DFT results

- Co2Mo (Fd-3m), +2.4% biaxial strain in the (001) plane, other dimensions held: rev-vdW-DF2 density of states N(E) averaged over approximately E_F ± 0.2 eV 1.672 states/eV per atom, near-E_F spin polarization -28.78 %, maximum site-projected spin moment 0.736 Bohr magnetons
- MgCaAsI (Pmm2): PBE volume per atom 37 Å³ per atom
- In3AlN4 (R3m): CHGNet 0.3.0 (machine-learned potential) incompressibility 118 GPa
- Ba2TiO4 (I4/mmm), on the lattice of Ba2HfO4: HSE06 theoretical direct band gap 3.320 eV
- WSnO5 (Pmn21), -3% biaxial strain in the (001) plane: PBE volume per atom 14 Å³ per atom
- SnHfSr2O6 (P4/mmm), at 6 GPa: PBE volume per atom 14 Å³ per atom
- ordered In0.2Al0.8Sb (R3m): PBEsol E_f -0.1 eV per atom
- ZrCu (Cmcm): PBE (remark: doubtful: it includes the strain energy of another functional's geometry) E_f -0.1 eV per atom